DFT results

PBEsol ΔSCF on r²SCAN+rVV10 geometries gives a surface Hf atom (bonded to 4 O and 2 F, and to Cl of the adsorbate; 1.0 Å below the adsorbate-free surface's top heavy atom) beside intact adsorbed MoO2Cl2 on fluorinated monoclinic HfO₂(001) surface with 7.6 bridging F atoms per nm² (surface coverage 0.95 nm⁻²) (remark: its lab check passed, but had no case like this; one of several forms of this termination; the surface is metastable, as it has a lower form; partly dissociated, with a bond stretched by over 18%; less sure for a transition metal in a compound) a hafnium 4f7/2 core-electron binding energy shift (ΔCEBE) from the same level in the substrate of 0.57 eV.